Simulation summary

- PtCd$_3$Ag (space group Cm): SOGGA (remark: doubtful: it includes the strain energy of another functional's geometry) energy relative to the composition-weighted average of PtAg$_4$ and PtCd$_4$ in their I4/m forms -49.36 meV/atom
- YRh4Ge2 (space group P42/mnm): DFT-PBEsol (remark: without LO-TO splitting) highest-frequency Γ mode without LO–TO splitting 281 cm⁻¹
- PtNi3Cu2Al4 (space group P3m1), (11-20) surface, 8.0 Å film: DFT (LDA) work function 4.69 eV
- CdZn$_2$Te$_3$ (space group Cmc2$_1$), (100) surface, film 6.6 angstroms in thickness: GAM IP 5.48 eV
- Li$_4$ZnN$_2$ (space group R$\bar{3}$m), (11$\bar{2}$0) surface, film 9.0 angstroms in thickness: DFT-r2SCAN specific surface energy 0.91 J/m²
- RbAlO$_2$ (space group I$\bar{4}$2d), (110) surface, film 7.9 angstroms in thickness: DFT-PBEsol CBM depth below vacuum 1.84 eV
- ordered Ta$_{0.125}$Nb$_{0.875}$As$_{0.125}$P$_{0.875}$ (space group P2), neutral tantalum-on-niobium antisite (TaNb) (site 1 of 5), 32-atom host supercell: DFT-HSE06 average DOS within approximately ±0.4 eV of the Fermi level 0.148 states/eV per atom
- BaSr$_2$Zn$_4$ (space group Immm): r²SCAN+SOC average DOS within approximately ±0.2 eV of the Fermi level 0.818 states/eV per atom
- Y$_6$As$_5$Bi (space group C2/m): DFT-r2SCAN ΔH$_f$ -1.70 eV atom⁻¹
- CuGeO$_3$, chromium on the copper site (CrCu) in a sheet, 1 out of 6: DFT-PBEsol (remark: doubtful: differences from other cells or methods may come from unequal k-meshes, smearings or other settings) maximum local spin moment 2.466 Bohr magnetons
- Cu$_2$CdSnS$_4$ (space group C2): DFT-r2SCAN volume per atom 21.2 A^3/atom
- HfMoN (space group P4/nmm): DFT-PBEsol (remark: without LO-TO splitting) highest-frequency Γ mode without LO–TO splitting 591 cm⁻¹
- hexagonal delafossite YCuO$_2$, rhenium on the yttrium site (ReY), 1 out of 8: DFT-PBEsol energy of substitution 8.59 eV
- TaCo$_4$Ga$_3$ (space group I4/mmm): r²SCAN+rVV10 average DOS within approximately ±0.2 eV of the Fermi level 0.284 states/eV per atom, near-E$_F$ spin polarization 15.41 %, maximum local spin moment 0.816 Bohr magnetons
- HfSnO$_4$ (space group P$\bar{4}$2$_1$m), germanium on the tin site (GeSn), 1 out of 4: RS-DDH calculated widest DOS gap near the Fermi level E$_F$ 4.991 eV, calculated E$_{LUMO}$ − E$_{HOMO}$ 4.991 eV
- ordered SrAuP$_{0.5}$As$_{0.5}$ (space group P$\bar{6}$m2), (11$\bar{2}$0) surface, film 4.4 angstroms in thickness: DFT-r2SCAN calculated E$_{gap}$ 0.93 eV
- ordered Zr$_{0.5}$Ti$_{0.5}$SiTe (space group P4mm): SOGGA average DOS within approximately ±0.4 eV of the Fermi level 0.270 states/eV per atom
- MnRhNiAl (space group F$\bar{4}$3m), (110) surface, film 8.3 angstroms in thickness: DFT-r2SCAN work function 4.66 eV
- NaCuC$_2$ (space group P4/mmm), (110) surface, film 15.8 angstroms in thickness: r²SCAN+rVV10 (remark: doubtful: it includes the strain energy of another functional's geometry) specific surface energy 0.31 J/m²
- CuAlSeTe (space group Cc), (010) surface, film 12.2 angstroms in thickness: DFT-HSE06 mean nearest-neighbour distance 2.450 Å, film thickness measured between the outermost atomic centers 11.24 Å, minimum distance between any two atoms 2.377 Å
- IrRh$_3$ (space group Pmmm), neutral iridium-on-rhodium antisite (IrRh) (next to 2 Ir and 10 Rh), 32-atom host supercell: r²SCAN+D3(BJ)-ATM average DOS within approximately ±0.4 eV of the Fermi level 1.166 states/eV per atom
- Ba$_2$NCl (space group R$\bar{3}$m), oxygen on the chlorine site (OCl), x_O = 25%: DFT-HSE06 (remark: doubtful: differences from other cells or methods may come from unequal k-meshes, smearings or other settings) maximum local spin moment 0.574 Bohr magnetons
- MgCdZn2O4 (space group I-4), neutral Zn vacancy (site 1 of 2), 32-atom cell, from the pure elements: DFT-PBEsol formation enthalpy 5.76 eV
- MgCu2SiS4 (space group Pmn21): MACE-MPA-0 (machine-learned potential) ΔH$_f$ -0.71 eV atom⁻¹
- AgMnSnSe4 (space group Imma), Pb substituting for Ag, 1 in 4: DFT-PBEsol a 7.569 Å, unit cell dimension b 8.051 Å, lattice parameter c 10.90 Å, average distance from the dopant site to its 4 nearest neighbors 2.774 Å, atomic volume change ΔΩ/Ω$_0$ 3.703 %
- ZrTaW$_2$C$_4$ (space group P2$_1$/m): DFT-HSE06 (remark: doubtful: it includes the strain energy of another functional's geometry) ΔH$_f$ -0.36 eV atom⁻¹
- PbSnSeTe (space group Pmm2), neutral missing selenium atom (VSe) (next to 4 Pb and 2 Sn), 32-site supercell, all Δμ = 0 relative to the elemental phases: vdW-DF3-opt2 (remark: doubtful: it includes the strain energy of another functional's geometry) formation enthalpy 2.20 eV
- scheelite-type SrMoO$_4$, palladium on the molybdenum site (PdMo), 1 out of 4: DFT-PBEsol calculated E$_{LUMO}$ − E$_{HOMO}$ 0.835 eV
- TiW$_7$ (space group P$\bar{4}$m2), hafnium on the tungsten site (HfW) (site 2 of 3), 1 out of 28: DFT-r2SCAN a 5.078 Å, lattice parameter c 5.036 Å, average distance from the dopant site to its 14 nearest neighbors 2.970 Å, atomic volume change ΔΩ/Ω$_0$ 0.849 %
- MgLa$_2$FeS$_6$ (space group R$\bar{3}$): DFT-HSE06 total magnetic moment per atom 0.20 μ_B/atom
- TaNb$_2$AlB$_8$ (space group P6/mmm), vanadium on the tantalum site, 1 out of 4: DFT-HSE06 average DOS within approximately ±0.4 eV of the Fermi level 0.224 states/eV per atom
- LaNi$_9$In$_2$ (space group P4/mbm), (100) surface, film 12.3 angstroms in thickness: DFT-r2SCAN mean nearest-neighbour distance 2.478 Å, film thickness measured between the outermost atomic centers 10.85 Å, minimum distance between any two atoms 2.339 Å